Calculated properties

We ran r2SCAN-D4/SMD//B3LYP-D4 on Si(GeH₃)(OH)₂–GeH₃ + H2O (aqueous Si–Ge cleavage, SiGe cluster model) (3 further explicit waters, in pure water, associative path) (remark: this method missed its lab check; the change with temperature is unreliable; ωB97M-V's barriers for Ge and SiGe are far above those from measured etch rates) and found that its log10 of the Eyring rate constant per bond (s⁻¹) in pure water at 80 °C is 1.7 and its log10 of the Eyring rate constant per bond (s⁻¹) in pure water at 160 °C is 2.0.
We ran LC-ωPBE-D3(BJ)/SMD//B3LYP-D4 on the aqueous cleavage of the Ge-Cl bond of Ge(OH)3-Cl by H2O2 (keeping its O-O bond) (3 further explicit waters, etchant at 1 mol/L, associative path) (remark: this method missed its lab check; the change with temperature is unreliable) and found that its log10 k (Eyring, per bond, k in s⁻¹, 80 °C, 1 M etchant) is 2.7.
We ran LC-ωPBE-D3(BJ)/SMD//B3LYP-D4 on the aqueous-phase hydrolysis of the Sn-O linkage by H₃O⁺ in the Sn(OH)₃-OSn(OH)₃ cluster representing SnO₂ (6 further explicit waters, etchant at 1 mol/L, hydrolysis) (remark: this method missed its lab check; the change with temperature is unreliable; the metal has fewer neighbors than in many solids, so may react far more easily than its film; the metal may hold too few waters; ωB97M-V's barriers on metals are below measured ones; forms with a further bridge, which can be much lower, were left out) and found that its log10 k (Eyring, per bond, k in s⁻¹, 80 °C, 1 M etchant) is 6.5 and its log10 k (Eyring, per bond, k in s⁻¹, 160 °C, 1 M etchant) is 7.7.
We ran LC-ωPBE-D3(BJ)/SMD//B3LYP-D4 on In(OH)₂(H₂O)–SbH₂ + H2O (aqueous In–Sb cleavage, InSb cluster model) (3 further explicit waters, in pure water, hydrolysis) (remark: this method missed its lab check; the change with temperature is unreliable; the metal has fewer neighbors than in many solids, so may react far more easily than its film; the metal may hold too few waters; ωB97M-V's barriers on metals are below measured ones) and found that its log10 of the Eyring rate constant per bond (s⁻¹) in pure water at 80 °C is -4.2 and its log10 of the Eyring rate constant per bond (s⁻¹) in pure water at 160 °C is -2.8.
When the aqueous oxidation of the Si-H bond of Si(OH)-H on an edge of a ten-atom cage cut from silicon and capped with H, as on a (100) face (a cluster model of silicon) by peracetic acid (3 further explicit waters, etchant at 1 mol/L, multistep oxidation) is calculated with PBE0-D3(BJ)/SMD//B3LYP-D4 (remark: this method missed its lab check; the change with temperature is unreliable), the log10 k (Eyring, per bond, k in s⁻¹, 80 °C, 1 M etchant) is -1.0.
We ran PBE0-D3(BJ)/SMD//B3LYP-D4 on the aqueous cleavage of the Ge-S bond of GeH2(OH)-SGeH3 (a cluster model of GeS2) by water (3 further explicit waters, in pure water, associative path) (remark: this method missed its lab check; the change with temperature is unreliable; rough, as its top isn't a saddle) and found that its log10 of the Eyring rate constant per bond (s⁻¹) in pure water at 80 °C is -2.0 and its log10 of the Eyring rate constant per bond (s⁻¹) in pure water at 160 °C is -0.9.
When the aqueous cleavage of the Si-Si bond of SiF-Si across the dimer of a nine-atom cage cut from Si(100) and capped with H (a cluster model of silicon) by water (3 further explicit waters, in pure water, direct path with no adduct) is calculated with PBE0-D3(BJ)/SMD//B3LYP-D4 (remark: this method missed its lab check; the change with temperature is unreliable; a lower path may exist), the log10 of the Eyring rate constant per bond (s⁻¹) in pure water at 80 °C is -1.3 and the log10 of the Eyring rate constant per bond (s⁻¹) in pure water at 160 °C is -0.3.
We ran ωB97M-V/C-PCM//B3LYP-D4 on OH⁻-mediated Mo–O bond scission in the MoO₃ model cluster MoO₂(OH)-OMoO₂OH in water (3 further explicit waters, etchant at 1 mol/L, hydrolysis) (remark: this method missed its lab check; the change with temperature is unreliable; the metal has fewer neighbors than in many solids, so may react far more easily than its film; the metal may hold too few waters; ωB97M-V's barriers on metals are below measured ones; forms with a further bridge, which can be much lower, were left out) and found that its log10 k (Eyring, per bond, k in s⁻¹, 80 °C, 1 M etchant) is 9.9.
We ran LC-ωPBE-D3(BJ)/SMD//B3LYP-D4 on OH⁻-mediated Si–O bond scission in the SiO₂ model cluster Si(OSiH₃)₂(OCH₃)-OSiH₃ in water (3 further explicit waters, etchant at 1 mol/L, associative path) (remark: this method missed its lab check; the change with temperature is unreliable) and found that its log10 k (Eyring, per bond, k in s⁻¹, 80 °C, 1 M etchant) is 1.9.
When the aqueous cleavage of the Si-H bond of Si(OSiH3)(SiH3)(OH)-H (a cluster model of silicon with oxygen) by OH⁻ (3 further explicit waters, etchant at 1 mol/L, associative path) is calculated with LC-ωPBE-D3(BJ)/SMD//B3LYP-D4 (remark: this method missed its lab check; the change with temperature is unreliable), the log10 k (Eyring, per bond, k in s⁻¹, 80 °C, 1 M etchant) is 5.6.
When the reaction of the silicon oxynitride model cluster Si(OSiH₃)₂(OH)-NHSiH₃ with aqueous F⁻ to break the Si–N bond (3 further explicit waters, etchant at 1 mol/L, associative path) is calculated with r2SCAN-D4/SMD//B3LYP-D4 (remark: this method missed its lab check; the change with temperature is unreliable; ωB97M-V's Si-N barriers are far below those from measured etch rates), the log10 k (Eyring, per bond, k in s⁻¹, 80 °C, 1 M etchant) is 3.5.
When the aqueous cleavage of the Ge-Ge bond of GeH(OH)2-GeH3 (a cluster model of germanium) by HF2⁻ (3 further explicit waters, etchant at 1 mol/L, associative path) is calculated with LC-ωPBE-D3(BJ)/SMD//B3LYP-D4 (remark: this method missed its lab check; the change with temperature is unreliable; ωB97M-V's barriers for Ge and SiGe are far above those from measured etch rates), the log10 k (Eyring, per bond, k in s⁻¹, 80 °C, 1 M etchant) is -9.8.
We ran LC-ωPBE-D3(BJ)/SMD//B3LYP-D4 on the H₃PO₄-aided aqueous reaction of water with the SiCN model cluster Si(NH₂)₃-NHCH₃ that breaks the Si–N bond (3 further explicit waters, etchant at 1 mol/L, associative path) (remark: this method missed its lab check; the change with temperature is unreliable; probably overstates the barrier, as another protonated group would leave first; another path, with a much lower barrier, may be taken instead; ωB97M-V's Si-N barriers are far below those from measured etch rates) and found that its log10 k (Eyring, per bond, k in s⁻¹, 80 °C, 1 M etchant) is 5.8 and its log10 k (Eyring, per bond, k in s⁻¹, 160 °C, 1 M etchant) is 7.3.
We ran DLPNO-CCSD(T)/CBS//B3LYP-D4 plus ωB97M-V/SMD solvation on the aqueous cleavage of the Si-O bond of SiF2-O in the ring SiF2O(SiH2O) (a cluster model of strained SiO2) by HF (3 further explicit waters, etchant at 1 mol/L, associative path) (remark: this method missed its lab check; the change with temperature is unreliable; rough, as its top isn't a saddle) and found that its log10 k (Eyring, per bond, k in s⁻¹, 80 °C, 1 M etchant) is 6.4.
When aqueous Ge–Ge bond scission in the Ge model cluster GeH₂F–GeH₃ by HF (3 further explicit waters, etchant at 1 mol/L, associative path) is calculated with r2SCAN-D4/SMD//B3LYP-D4 (remark: this method missed its lab check; the change with temperature is unreliable; ωB97M-V's barriers for Ge and SiGe are far above those from measured etch rates), the log10 k (Eyring, per bond, k in s⁻¹, 80 °C, 1 M etchant) is -7.5.
We ran ωB97M-V/C-PCM//B3LYP-D4 on the cleavage of the Al–O bond by H₂SO₄ in water for the Al(OH)₂(H₂O)-OAl(OH)₂(H₂O) cluster model of Al₂O₃ (3 further explicit waters, etchant at 1 mol/L, its parts already together, a path on which the metal first binds the new group) (remark: this method missed its lab check; the change with temperature is unreliable; the metal has fewer neighbors than in many solids, so may react far more easily than its film; the metal may hold too few waters; ωB97M-V's barriers on metals are below measured ones; forms with a further bridge, which can be much lower, were left out) and found that its log10 of the Eyring rate constant per bond (s⁻¹) at 80 °C and 1 M preassociated etchant is 1.4 and its log10 of the Eyring rate constant per bond (s⁻¹) at 160 °C and 1 M preassociated etchant is 3.2.
We ran PBE0-D3(BJ)/SMD//B3LYP-D4 on the aqueous cleavage of the Si-C bond of Si(OH)3-CH2SiH3 (a cluster model of SiC or SiCO) by water (helped by ethylenediamine) (3 further explicit waters, etchant at 1 mol/L, associative path) (remark: this method missed its lab check; the change with temperature is unreliable) and found that its log10 k (Eyring, per bond, k in s⁻¹, 80 °C, 1 M etchant) is -5.8.
When the Ga–O cleavage reaction Ga(OH)₂(H₂O)–OSi(OH)₃ + HF + H₃O⁺ in water (gallium silicate cluster model) (3 further explicit waters, etchant at 1 mol/L, its parts already together, a path on which the metal first binds the new group) is calculated with LC-ωPBE-D3(BJ)/SMD//B3LYP-D4 (remark: this method missed its lab check; the change with temperature is unreliable; the metal has fewer neighbors than in many solids, so may react far more easily than its film; the metal may hold too few waters; ωB97M-V's barriers on metals are below measured ones; forms with a further bridge, which can be much lower, were left out), the log10 of the Eyring rate constant per bond (s⁻¹) at 80 °C and 1 M preassociated etchant is 7.3.
We ran LC-ωPBE-D3(BJ)/SMD//B3LYP-D4 on the aqueous cleavage of the Si-O bond of Si(CH2NH2)(OH)2-OSiH3 (a cluster model of a low-k film or a silane's monolayer) by OH⁻ (3 further explicit waters, etchant at 1 mol/L, associative path) (remark: this method missed its lab check; the change with temperature is unreliable) and found that its log10 k (Eyring, per bond, k in s⁻¹, 80 °C, 1 M etchant) is 3.2.
We ran r2SCAN-D4/SMD//B3LYP-D4 on the aqueous oxidation of the Si-Si bond of SiHF-Si on an edge of a ten-atom cage cut from silicon and capped with H, as on a (100) face (a cluster model of silicon) by HO2⁻ (3 further explicit waters, etchant at 1 mol/L, multistep oxidation) (remark: this method missed its lab check; the change with temperature is unreliable) and found that its log10 k (Eyring, per bond, k in s⁻¹, 80 °C, 1 M etchant) is 8.2.
When the splitting of the silicon model compound SiH(OH)₂-SiH₃ at the Si-Si bond by HF in water (3 further explicit waters, etchant at 1 mol/L, associative path) is calculated with ωB97M-V/C-PCM//B3LYP-D4 (remark: this method missed its lab check; the change with temperature is unreliable), the log10 k (Eyring, per bond, k in s⁻¹, 80 °C, 1 M etchant) is 0.3.
When the wet-etch step in which aqueous HF breaks the Si-O bond of SiH₃-OSiH₃ (a cluster representing HSQ) (3 further explicit waters, etchant at 1 mol/L, associative path) is calculated with r2SCAN-D4/SMD//B3LYP-D4 (remark: this method missed its lab check; the change with temperature is unreliable), the log10 k (Eyring, per bond, k in s⁻¹, 80 °C, 1 M etchant) is 4.7.
We ran DLPNO-CCSD(T)/CBS//B3LYP-D4 plus ωB97M-V/SMD solvation on aqueous-phase Ge-O bond scission by HCl in the SiGe oxide model cluster Ge(OH)₃-OSiH₃ (3 further explicit waters, etchant at 1 mol/L, its parts already together, associative path) (remark: this method missed its lab check; the change with temperature is unreliable) and found that its log10 of the Eyring rate constant per bond (s⁻¹) at 80 °C and 1 M preassociated etchant is 5.3.
We ran r2SCAN-D4/SMD//B3LYP-D4 on HF attack on GeH₃-OH in water with cleavage of the Ge-O bond (3 further explicit waters, etchant at 1 mol/L, associative path) (remark: this method missed its lab check; the change with temperature is unreliable) and found that its log10 k (Eyring, per bond, k in s⁻¹, 80 °C, 1 M etchant) is 3.6.
We ran r2SCAN-D4/SMD//B3LYP-D4 on the aqueous cleavage of the Si-O bond of Si(OH)2(O⁻)-OSiH3 (a cluster model of SiO2 in an alkali) by HF2⁻ (3 further explicit waters, etchant at 1 mol/L, associative path) (remark: this method missed its lab check; the change with temperature is unreliable; continuum solvation is poor at so high a charge) and found that its log10 k (Eyring, per bond, k in s⁻¹, 80 °C, 1 M etchant) is 4.2.
We ran PBE0-D3(BJ)/SMD//B3LYP-D4 on the aqueous cleavage of the Ge-H bond of Ge(SiH3)(OH)2-H (a cluster model of SiGe) by HF2⁻ (3 further explicit waters, etchant at 1 mol/L, associative path) (remark: this method missed its lab check; the change with temperature is unreliable; ωB97M-V's barriers for Ge and SiGe are far above those from measured etch rates) and found that its log10 k (Eyring, per bond, k in s⁻¹, 80 °C, 1 M etchant) is -4.2.
When the cleavage of the Si–N bond by H₃PO₄ in water for the Si(CH₃)₃-NHSiH₃ cluster model of SiCN (3 further explicit waters, etchant at 1 mol/L, direct path with no adduct) is calculated with ωB97M-V/C-PCM//B3LYP-D4 (remark: this method missed its lab check; the change with temperature is unreliable; ωB97M-V's Si-N barriers are far below those from measured etch rates), the log10 k (Eyring, per bond, k in s⁻¹, 80 °C, 1 M etchant) is 2.2 and the log10 k (Eyring, per bond, k in s⁻¹, 160 °C, 1 M etchant) is 2.3.
When the aqueous cleavage of the Si-C bond of SiF3-CH(SiH3)2 (a cluster model of SiC or SiCO) by F⁻ (3 further explicit waters, etchant at 1 mol/L, associative path) is calculated with PBE0-D3(BJ)/SMD//B3LYP-D4 (remark: this method missed its lab check; the change with temperature is unreliable), the log10 k (Eyring, per bond, k in s⁻¹, 80 °C, 1 M etchant) is -4.1.
When the aqueous In-N bond-breaking reaction between HF and the [In(OH)₃-NH₂]⁻ cluster model of InN in caustic solution (3 further explicit waters, etchant at 1 mol/L, a path on which the metal first binds the new group) is calculated with PBE0-D3(BJ)/SMD//B3LYP-D4 (remark: this method missed its lab check; the change with temperature is unreliable; the metal has fewer neighbors than in many solids, so may react far more easily than its film; the metal may hold too few waters; ωB97M-V's barriers on metals are below measured ones), the log10 k (Eyring, per bond, k in s⁻¹, 80 °C, 1 M etchant) is 7.7.
When Si-N bond breaking by F⁻(aq) in SiCN modeled as a Si(OH)₃-N(CH₃)₂ cluster (3 further explicit waters, etchant at 1 mol/L, associative path) is calculated with ωB97M-V/C-PCM//B3LYP-D4 (remark: this method missed its lab check; the change with temperature is unreliable; ωB97M-V's Si-N barriers are far below those from measured etch rates), the log10 k (Eyring, per bond, k in s⁻¹, 80 °C, 1 M etchant) is 3.4.
When the cleavage of the Si–N bond of the silicon nitride cluster model Si(NHSiH₃)(OH)₂-NHSiH₃ by H₃PO₄ in aqueous solution (3 further explicit waters, etchant at 1 mol/L, associative path) is calculated with LC-ωPBE-D3(BJ)/SMD//B3LYP-D4 (remark: this method missed its lab check; the change with temperature is unreliable; ωB97M-V's Si-N barriers are far below those from measured etch rates), the log10 k (Eyring, per bond, k in s⁻¹, 80 °C, 1 M etchant) is 4.6 and the log10 k (Eyring, per bond, k in s⁻¹, 160 °C, 1 M etchant) is 4.0.
We ran ωB97M-V/C-PCM//B3LYP-D4 on the aqueous cleavage of the Ge-H bond of Ge(GeH3)2(OH)-H (a cluster model of germanium) by HF (3 further explicit waters, etchant at 1 mol/L, direct path with no adduct) (remark: this method missed its lab check; the change with temperature is unreliable; ωB97M-V's barriers for Ge and SiGe are far above those from measured etch rates) and found that its log10 k (Eyring, per bond, k in s⁻¹, 80 °C, 1 M etchant) is -7.7.